* Ti self-diffusion in bulk hcp Ti: r²SCAN (remark: this method missed its lab check; not relaxed in its magnetic state) Ti vacancy formation energy 2.34 eV